DFT results

PBEsol run on In3Zr3Sc, slab model of the (0001) surface, about 12 Å thick, orientation given in the ordered crystal's axes, with gallium in place of the outermost indium finished: computed band gap Eg = 0.00 eV
r2SCAN run on Rh3Nb (space group Pm-3m, no. 221), Na incorporated on the Nb sublattice, 12.5% Na-doped finished: electronic density of states near the Fermi level (within about 0.4 eV) = 0.676 states/eV per atom
r2SCAN run on WMoRu5Co (space group Amm2), neutral W-on-Co antisite, 32-atom cell finished: average nearest-neighbor outward relaxation at the defect site = 0.047 angstrom, maximum displacement of a host atom from its unrelaxed position = 0.115 angstrom
HSE06 run on Rh2Sc7Se2, slab model of the (010) surface, approximately 14 Å thick, indexed in the unit cell of the ordered structure finished: computed band gap Eg = 0.00 eV
PBEsol run on ZnPdF4 (space group I-4, no. 82), Br incorporated on the F sublattice, 1-in-16 replacement finished: average distance from the dopant site to its 2 nearest neighbors = 2.354 angstrom, volume change per atom = 7.594 %
LDA+SOC run on In2Rh (111) surface (space group Fm-3m, no. 225), slab thickness = 7.2 Å finished: work function φ = 4.46 eV
r2SCAN run on Ca2Zn7Al (space group P-4m2) finished: a-axis length = 4.070 angstrom, lattice parameter c = 11.22 angstrom
TM run on Ba2MoO4 (space group I4/mmm), neutral O vacancy (next to 2 Mo), 35-atom cell, from the pure elements (remark: doubtful: it includes the strain energy of another functional's geometry) finished: formation energy E_f = 5.96 eV
optPBE-vdW run on TiTe2 (space group P63mc), S substituting for Te (site 1 of 2), 1 in 16 finished: substitution energy = -1.13 eV
PBEsol run on Zn6Ag5Au (010) surface (space group Cmmm, no. 65), slab thickness = 13.1 Å finished: electronic density of states near the Fermi level (within about 0.2 eV) = 0.306 states/eV per atom
SG4 run on PtRhYSi2 (space group P4/nmm, no. 129), neutral Pt-on-Y antisite defect, vs. pure elements, 40 atoms/cell (remark: doubtful: it includes the strain energy of another functional's geometry) finished: formation energy E_f = 3.98 eV
HSE06 run on CdGa5Al5O16 (space group Cm), neutral O vacancy (site 4 of 12), 27-atom cell, from the pure elements finished: formation energy E_f = 5.66 eV
r2SCAN run on Al2SrH2 (11-20) surface (space group P-3m1, no. 164), slab thickness = 9.0 Å (remark: doubtful: it includes the strain energy of another functional's geometry) finished: γ_surf = 1.19 J m⁻²
HSE06 run on benitoite-type BaSi4O9, Ru incorporated on the Si sublattice (4-fold site), 1-in-8 replacement finished: substitution energy = 7.16 eV
PBEsol run on Rh3Cr (space group Pm-3m, no. 221), Pt incorporated on the Rh sublattice, 8.33% Pt-doped finished: electronic density of states near the Fermi level (within about 0.4 eV) = 0.970 states/eV per atom, spin polarization near EF = 36.47 %, cell spin magnetic moment = 5.143 Bohr magnetons, maximum spin magnetic moment on a single atom = 1.791 Bohr magnetons
MN15-L run on Cu2MgO3 (space group Pmmn, no. 59), Bi incorporated on the Cu sublattice, 25% Bi-doped finished: electronic density of states near the Fermi level (within about 0.4 eV) = 0.341 states/eV per atom
HSE06 run on AlIn6Sb7 (space group R3, no. 146), neutral missing Sb atom (site 3 of 3), calculated in a cell of 42 atoms (remark: doubtful) finished: computed maximum gap around the Fermi energy = 0.551 eV, computed energy gap between occupied and unoccupied states = 0.000 eV
HISS run on CuBaSi (001) surface (space group P213, no. 198), slab thickness = 9.8 Å finished: work function φ = 2.93 eV
r2SCAN run on SnMgO2 (space group Aem2, no. 39), neutral missing O atom (5-fold site), vs. pure elements, 32 atoms/cell (remark: doubtful: it includes the strain energy of another functional's geometry) finished: formation energy E_f = 5.84 eV
r²SCAN+D3(BJ)-ATM run on PdTaTiHf (space group P4mm, no. 99), Zr incorporated on the Ti sublattice, 1-in-8 replacement finished: electronic density of states near the Fermi level (within about 0.4 eV) = 0.852 states/eV per atom
AM05 run on YB6 (space group Pm-3m), Bi substituting for Y, 1 in 8 finished: electronic density of states near the Fermi level (within about 0.4 eV) = 0.182 states/eV per atom
r²SCAN+rVV10 run on Cu5Co3Ru2 (space group P-6m2, no. 187), Fe incorporated on the Ru sublattice, 16.7% Fe-doped finished: electronic density of states near the Fermi level (within about 0.4 eV) = 0.688 states/eV per atom, spin polarization near EF = -16.63 %, cell spin magnetic moment = 17.77 Bohr magnetons, maximum spin magnetic moment on a single atom = 2.843 Bohr magnetons
SCAN+rVV10 run on BiCaBaBr (space group R-3m, no. 166), neutral missing Bi atom, vs. pure elements, 32 atoms/cell (remark: doubtful: it includes the strain energy of another functional's geometry) finished: formation energy E_f = 3.80 eV
HSE06 run on CuPdIrTi (110) surface (space group F-43m, no. 216), slab thickness = 6.4 Å finished: work function φ = 4.51 eV